A defect pair of a tin-on-hafnium substitution and a niobium-on-hafnium substitution in monoclinic hafnium oxide in P2<sub>1</sub>/c, #14 (charge +1, atom: Nb with 7 O at 1.93 to 2.27 Å, part of the defect) was studied in DFT (r2SCAN), where its ground-state partial charge on niobium from Bader analysis equals 2.83 e.
Niobium diffusion via vacancies in Ru<sub>2</sub>Al<sub>3</sub> in I4/mmm, #139 (on the Al sublattice, in a pair with one Al vacancy) was studied in DFT (r2SCAN), where its niobium Bader net charge in the minimum-energy state equals 1.30 e, its magnetic moment of Nb in the lowest-energy state equals 0 μB, its defect relaxation volume in the ground state equals -1.3 Å3, its shortest Nb-Ru distance in the lowest-energy state equals 2.61 Å and its shortest Nb-Al distance in the lowest-energy state equals 2.92 Å.